Compound, Space group, System, Theory, Remark, Result
orthorhombic WScB2, "Amm2, No. 38", -, N12, -, computed band-gap energy 0.0 eV
hexagonal AgScO2, "P6_3/mmc, No. 194", +1% equibiaxial strain in (0001), r²SCAN, -, direction-averaged hole mass mh (harmonic mean) 1.820 mₑ; E(ε) − E(0) 1.686 meV per atom; mean in-plane stress (negative in compression) 2.376 GPa
orthorhombic V2B3, "Cmcm, No. 63", +2% equibiaxial strain in (001), SOGGA11, -, average DOS within approximately ±0.2 eV of the Fermi level 0.485 states/eV per atom; E(ε) − E(0) 11.51 meV per atom; mean in-plane stress (negative in compression) 10.45 GPa
monoclinic Rh3K3TeSe5, "Cm, No. 8", -, r2SCAN+SOC, doubtful: it includes the strain energy of another functional's geometry, KRhSe2–KRhTe2 mixing energy (R-3m endmembers as reference) 12.04 meV per atom